Compound; System; Theory; Remark; Result
interstitially incorporated Ir in amorphous Ta₃₆Si₁₄N₅₀; relaxed from the largest voids, mean over sites; r²SCAN; "this method missed its lab check; a learned potential made the glass; the glass settled further at some sites; single hops understate the barrier to diffusion"; "migration barrier of the lowest-energy single hop, relative to its starting site 1.69 eV; transition-state solution energy for the easiest hop, relative to bulk iridium 2.06 eV"
interstitially incorporated Ir in amorphous W₃₆Si₁₄N₅₀; relaxed from the largest voids, mean over sites; r²SCAN; "this method missed its lab check; a learned potential made the glass; other atoms move most in some hops; the glass settled further at some sites; single hops understate the barrier to diffusion"; "migration barrier of the lowest-energy single hop, relative to its starting site 1.23 eV; transition-state solution energy for the easiest hop, relative to bulk iridium 1.86 eV"
interstitially incorporated W in amorphous Ru₈₀P₂₀; relaxed from the largest voids, mean over sites; PBEsol on r2SCAN geometries; "the same calculation in r2SCAN missed its lab check; a learned potential made the glass; some hops don't start from their lowest state; single hops understate the barrier to diffusion"; migration barrier of the lowest-energy single hop, relative to its starting site 1.50 eV
interstitially incorporated Pt in amorphous Pd₇₈Cu₆Si₁₆; relaxed from the largest voids, mean over sites; r²SCAN; "this method missed its lab check; a learned potential made the glass; other atoms move most in some hops; single hops understate the barrier to diffusion"; migration barrier of the lowest-energy single hop, relative to its starting site 0.77 eV
an extra Mg atom in amorphous TaN; relaxed from the largest voids, mean over sites; r²SCAN; "this method missed its lab check; a learned potential made the glass; the glass settled further at some sites; some hops end in hardly any well; single hops understate the barrier to diffusion"; "migration barrier of the lowest-energy single hop, relative to its starting site 1.81 eV; transition-state solution energy for the easiest hop, relative to bulk magnesium 2.11 eV"
interstitially incorporated W in amorphous W₄N; relaxed from the largest voids, mean over sites; r²SCAN; "this method missed its lab check; a learned potential made the glass; single hops understate the barrier to diffusion"; "migration barrier of the lowest-energy single hop, relative to its starting site 1.42 eV; transition-state solution energy for the easiest hop, relative to bulk tungsten 3.17 eV"
interstitially incorporated Ru in amorphous Ta₅₀Si₂₀N₃₀; relaxed from the largest voids, mean over sites; PBEsol on r2SCAN geometries; "the same calculation in r2SCAN missed its lab check; a learned potential made the glass; single hops understate the barrier to diffusion"; "migration barrier of the lowest-energy single hop, relative to its starting site 1.28 eV; transition-state solution energy for the easiest hop, relative to bulk ruthenium 1.07 eV"
interstitially incorporated Sn in amorphous WN; relaxed from the largest voids, mean over sites; RPBE on r2SCAN geometries; "the same calculation in r2SCAN missed its lab check; a learned potential made the glass; other atoms move most in some hops; the glass settled further at some sites; single hops understate the barrier to diffusion"; "migration barrier of the lowest-energy single hop, relative to its starting site 1.42 eV; transition-state solution energy for the easiest hop, relative to bulk tin 3.54 eV"
an extra Ir atom in amorphous TaB2; relaxed from the largest voids, mean over sites; PBEsol on r2SCAN geometries; "the same calculation in r2SCAN missed its lab check; a learned potential made the glass; other atoms move most in some hops; single hops understate the barrier to diffusion"; "migration barrier of the lowest-energy single hop, relative to its starting site 1.87 eV; transition-state solution energy for the easiest hop, relative to bulk iridium 1.88 eV"
interstitially incorporated Hf in amorphous Ti₄₂C₁₇N₄₁; relaxed from the largest voids, mean over sites; r²SCAN; "this method missed its lab check; a learned potential made the glass; single hops understate the barrier to diffusion"; "migration barrier of the lowest-energy single hop, relative to its starting site 1.59 eV; transition-state solution energy for the easiest hop, relative to bulk hafnium -0.33 eV"
interstitially incorporated Cu in amorphous Ru₃₇Ta₃₇N₂₆; relaxed from the largest voids, mean over sites; r²SCAN; "this method missed its lab check; a learned potential made the glass; single hops understate the barrier to diffusion"; "migration barrier of the lowest-energy single hop, relative to its starting site 1.12 eV; transition-state solution energy for the easiest hop, relative to bulk copper 2.33 eV"
an extra Cu atom in amorphous Ta40W35Si25; relaxed from the largest voids, mean over sites; RPBE on r2SCAN geometries; "the same calculation in r2SCAN missed its lab check; a learned potential made the glass; other atoms move most in some hops; the glass settled further at some sites; single hops understate the barrier to diffusion"; "migration barrier of the lowest-energy single hop, relative to its starting site 1.15 eV; transition-state solution energy for the easiest hop, relative to bulk copper 1.64 eV"